## reactant complex of the gas-phase abstraction Rh(acac)3 + CH3 → Rh(CH3C(O)CHC(CH2)O)(acac)2 + CH4, doublet; acac: acetylacetonate
PW6B95-D3(BJ)//ωB97X-D3(BJ) results
remark: not checked against measurements
relative enthalpy at 298 K (vs. separated reactants): -8.0 kJ/mol

## entrance-channel complex of the gas-phase TaBr5 + PH3 → Ta(PH2)Br4 + HBr protolysis, singlet state
ωB97M-V//ωB97X-D3(BJ) results
remark: not checked against measurements
relative enthalpy at 298 K (vs. separated reactants): -65.8 kJ/mol

## pre-reaction complex of the gas-phase oxidative addition Rh(acac)(CO) + HF → RhH(acac)F(CO), singlet; acac: acetylacetonate
ωB97M-V//ωB97X-D3(BJ) results
remark: not checked against measurements
relative enthalpy at 298 K (vs. separated reactants): -61.3 kJ/mol

## the reactant complex of the gas-phase protolysis W(OH)3F3 + H2O → W(OH)4F2 + HF, singlet
PW6B95-D3(BJ)//ωB97X-D3(BJ) results
remark: not checked against measurements
relative enthalpy at 298 K (vs. separated reactants): -36.5 kJ/mol

## product adduct in the gas-phase ligand-exchange reaction of Ta(CH3)2F3 with Al(CH3)3 to give Ta(CH3)3F2 and Al(CH3)2F, singlet state
r2SCAN-D4//ωB97X-D3(BJ) results
remark: not checked against measurements
relative enthalpy at 298 K (vs. separated reactants): -114.6 kJ/mol

## product adduct in the gas-phase ligand-exchange reaction of Ir(CH3)F5 with Al(CH3)3 to give Ir(CH3)2F4 and Al(CH3)2F, quartet PES
ωB97M-V//ωB97X-D3(BJ) results
remark: not checked against measurements; strong spin-orbit coupling is left out
relative enthalpy at 298 K (vs. separated reactants): -472.6 kJ/mol

## intermediate of the gas-phase ligand exchange Cu(P(CH3)3)Cp + AlCl3 → Cu(P(CH3)3)Cl + AlCpCl2, total spin 0, having both the existing and the new bonds
ωB97M-V//ωB97X-D3(BJ) results
remark: not checked against measurements
relative enthalpy at 298 K (vs. separated reactants): -137.1 kJ/mol

## pre-reactive complex for gas-phase ligand exchange between ScCl3 and BBr3 to form ScBrCl2 and BBr2Cl, singlet state
PW6B95-D3(BJ)//ωB97X-D3(BJ) results
remark: not checked against measurements
relative enthalpy at 298 K (vs. separated reactants): -57.3 kJ/mol

## entrance complex for the ReF5 + SiCl3F abstraction channel of the gas-phase ReF6 + SiCl3 reaction, total spin 1
r2SCAN-D4//ωB97X-D3(BJ) results
remark: not checked against measurements; strong spin-orbit coupling is left out
relative enthalpy at 298 K (vs. separated reactants): -12.2 kJ/mol

## the reactant complex of the gas-phase ligand exchange InCl3 + SiH2I2 → InCl2I + SiH2ClI, singlet
r2SCAN-D4//ωB97X-D3(BJ) results
remark: not checked against measurements
relative enthalpy at 298 K (vs. separated reactants): -43.7 kJ/mol

## gas-phase CrO2Cl2 + CH3 abstraction product complex before separation into CrO2Cl and CH3Cl, spin doublet
PW6B95-D3(BJ)//ωB97X-D3(BJ) results
remark: not checked against measurements
relative enthalpy at 298 K (vs. separated reactants): -162.8 kJ/mol

## the reactant complex of the gas-phase oxidative addition Rh(Me-amd)(CO) + HI → RhH(Me-amd)I(CO), singlet; Me-amd: N,N'-dimethylacetamidinate
r2SCAN-D4//ωB97X-D3(BJ) results
remark: not checked against measurements
relative enthalpy at 298 K (vs. separated reactants): -95.3 kJ/mol

## intermediate structure along the reaction coordinate for gas-phase BCl3 addition to OsO4 yielding OsO3(BCl2O)Cl, total spin 0, having both the existing and the new bonds
r2SCAN-D4//ωB97X-D3(BJ) results
remark: not checked against measurements
relative enthalpy at 298 K (vs. separated reactants): 24.2 kJ/mol

## product complex formed when Sc(N(CH3)2)3 is protonolyzed by HI in the gas phase to Sc(N(CH3)2)2I and HN(CH3)2, singlet state
r2SCAN-D4//ωB97X-D3(BJ) results
remark: not checked against measurements
relative enthalpy at 298 K (vs. separated reactants): -256.8 kJ/mol

## product complex of the gas-phase ligand exchange V(N(CH3)2)4 + AlH3 → VH(N(CH3)2)3 + AlH2(N(CH3)2), spin doublet
PBE0-D3(BJ)//ωB97X-D3(BJ) results
remark: not checked against measurements
relative enthalpy at 298 K (vs. separated reactants): -134.6 kJ/mol

## reactant complex of the gas-phase reaction CoCp(CO) + Si(OH)3(Si(OH)3) → Co(Si(OH)3)2Cp(CO), triplet; second reactant: a molecular model of an oxygen vacancy, which is an Si-Si bond; surface modeled: silica
PBE0-D3(BJ)//ωB97X-D3(BJ) results
remark: not checked against measurements
relative enthalpy at 298 K (vs. separated reactants): -46.8 kJ/mol

## Si(OCH3)3(CH2CH2CH3)···Si(OH)(OSiH3)3 reactant complex on the gas-phase pathway to Si(OH)(OCH3)2(CH2CH2CH3) + Si(OCH3)(OSiH3)3, singlet; second reactant: a molecular model of a lone silanol; surface modeled: silica
PBE0-D3(BJ)//ωB97X-D3(BJ) results
remark: not checked against measurements
relative enthalpy at 298 K (vs. separated reactants): -52.6 kJ/mol

## product complex of the gas-phase ligand exchange Pt(acac)2 + SiCl4 → Pt(acac)Cl + SiCl3OC(CH3)(CHC(CH3)(O)), singlet; acac: acetylacetonate
PBE0-D3(BJ)//ωB97X-D3(BJ) results
remark: not checked against measurements
relative enthalpy at 298 K (vs. separated reactants): -24.1 kJ/mol

## the reactant complex of the gas-phase protolysis Ru(EtCp)(dmpd) + HCOOH → Ru(HCOO)(dmpd) + EtCpH, singlet; EtCpH: 1-ethylcyclopentadiene, dmpd: 2,4-dimethylpentadienyl
ωB97M-V//ωB97X-D3(BJ) results
remark: not checked against measurements
relative enthalpy at 298 K (vs. separated reactants): -40.8 kJ/mol

## reactant complex of the gas-phase oxidative addition Ru(cod)(CO)2 + HCl → RuH(cod)Cl(CO)2, singlet; cod: 1,5-cyclooctadiene
PW6B95-D3(BJ)//ωB97X-D3(BJ) results
remark: not checked against measurements
relative enthalpy at 298 K (vs. separated reactants): -32.3 kJ/mol

## the product complex of the gas-phase protolysis TaCp(CO)4 + HCOOH → Ta(HCOO)(CO)4 + CpH, singlet
ωB97M-V//ωB97X-D3(BJ) results
remark: not checked against measurements
relative enthalpy at 298 K (vs. separated reactants): 75.8 kJ/mol

## reactant complex of the gas-phase ligand exchange AlF3 + Si(CH3)3(N(CH3)2) → Al(N(CH3)2)F2 + SiF(CH3)3, singlet state
r2SCAN-D4//ωB97X-D3(BJ) results
remark: not checked against measurements
relative enthalpy at 298 K (vs. separated reactants): -188.7 kJ/mol

## the reactant complex of the gas-phase protolysis Ta(CH3O)2Cl3 + CH3OH → Ta(CH3O)3Cl2 + HCl, singlet
ωB97M-V//ωB97X-D3(BJ) results
remark: not checked against measurements
relative enthalpy at 298 K (vs. separated reactants): -89.6 kJ/mol

## product complex of the gas-phase ligand exchange ScBr3 + Al(N(CH3)2)3 → Sc(N(CH3)2)Br2 + Al(N(CH3)2)2Br, singlet state
PBE0-D3(BJ)//ωB97X-D3(BJ) results
remark: not checked against measurements
relative enthalpy at 298 K (vs. separated reactants): -258.5 kJ/mol